Computed values

compound & space group & system & experimental value & method & remark & result \\
\hline
Fe$_3$Si & Pm$\bar{3}$m, #221 & transition: Curie & - & PBE linear response & - & Curie-Weiss temperature by linear response 1308 K; magnon bandwidth by linear response 572 meV \\
HBO2 & P212121 & - & - & mBJ & - & calculated excess of the least direct gap over the band gap in mBJ 0.00 eV \\
ScVSi & P-62m & - & - & r2SCAN meta-GGA & - & density 4.11 g/cm³; energy above competing phases 109 meV/atom; cohesive energy 5.03 eV/atom; states at Fermi level 0.22 per eV per atom \\
MnPoBr$_6$ & R$\bar{3}$, #148 & - & - & r²SCAN+U+rVV10 & the magnetic order is undecided & largest atomic moment 4.57 μB; magnetisation 0.00 T; lead of parallel spins over the best other order 0.0 meV per magnetic atom \\
U3O8 & Cmcm & - & U3O8 (Amm2): formation enthalpy = -3536 kJ/mol (298 K, combustion calorimetry) & r²SCAN+U & - & formation energy -3.4 eV/atom \\
Zr$_4$MoSiB$_2$ & I4/mcm, #140 & - & - & r2SCAN meta-GGA & - & shear modulus 84 GPa; Young's modulus 213 GPa \\
Zr3Rh2IrBi3 & Imm2 & - & - & r²SCAN with spin-orbit coupling & - & valley splitting of the valence edge in r2SCAN 0.000 meV \\
FeF$_3$ & C2, #5 & - & FeF3 (hexagonal): density = 3.52 g/cm³ & r²SCAN+U & - & density 3.32 g/cm³ \\